Computed values

Crystal & Space group & Case & Theory & Result \\
\hline
vacancy-ordered double perovskite potassium hexachlorotitanate & - & -1.6% uniaxial strain parallel to [110] & PET-OMAD-S (machine-learned potential) & strain-induced change in total energy 0.465 meV atom⁻¹; axial stress under uniaxial loading (tensile positive) -0.387 GPa \\
ZnGePAs & P3m1 & - & PBEsol & density ρ 4.776 g/cm^3; mean distance to the closest neighbouring atom 2.346 Å; lattice parameter a 3.902 Å; cell parameter along the c axis 6.433 Å; ⟨d$_{NN}$⟩ (Ge site, 4-fold coordination) 2.449 Å \\
MoNi & P4/mmm & - & PET-OMat-S (machine-learned potential) & G$_{VRH}$ 89.38 GPa; Hill Young's modulus E$_{H}$ 237.3 GPa; C$_{11}$ 403.1 GPa; C$_{12}$ 102.2 GPa; C$_{13}$ 194.8 GPa; C$_{33}$ 275.1 GPa \\
SnSSe & P3m1 & P3m1 order with 40% unlike pairs & r2SCAN+D3(BJ) & formation energy from the elements -0.50 eV/atom \\